Within r2SCAN, the (010) surface plane of AsGa2In2P3 (space group Cm) (6.0 Å film) is found to have an electron affinity of 4.3 eV.
Within r2SCAN, I(Se) (site 2 of 2) in GaS3Se4Y8 (space group R-3m) (1 in 8) is found to have a density of states within about 0.4 eV of the Fermi level of 0.351 states/eV per atom.
V(Al)^0 (site 7 of 7) in Al7As3InP5 (space group Cm) (32-atom cell) was studied in HSE06, where its net spin moment of the cell equals 1 μB.
The (010) surface plane of InPt2Sn3Sr2 (space group Cm) (6.6 Å film) was studied in r2SCAN, where its surface energy equals 0.9 J/m².
Within PBEsol, a (100)-oriented slab of GeMgMn (about 8 Å thick) is found to have a density of states within about 0.2 eV of the Fermi level of 0.636 states/eV per atom, a spin polarisation near the Fermi level of 0.91 % and a largest spin moment on one atom of 2.667 μB.
Within HSE06, the (100) surface plane of Cd4MgS3Te2 (space group I-4m2) (8.6 Å film) is found to have an electron affinity of 3.8 eV.
The (100) surface plane of H2InO5P (space group P-1) (10.4 Å film) was studied in r2SCAN, where its surface energy equals 1.1 J/m².
Within r2SCAN, Sc(i)^0 in CSc2 (space group R-3m) (36-atom cell) is found to have a density of states within about 0.4 eV of the Fermi level of 0.611 states/eV per atom.
Within r2SCAN+rVV10, Si(Ge) in perovskite-type CdGeO3 (1 in 8) is found to have a substitution energy of -2.6 eV.
Within r2SCAN+SOC, the (101) surface plane of Ca2Pd3 (space group P4/mbm) (10.7 Å film) is found to have a work function of 3.0 eV.
Within HSE06, N(i)^0 in Hf2InN (space group R3m) (28-atom cell) is found to have a density of states within about 0.4 eV of the Fermi level of 0.309 states/eV per atom.
Within r2SCAN+D3(BJ), a nanosheet of PtS6SnTi (space group R3) (1 layer) is found to have a computed smallest direct gap of 1.376 eV.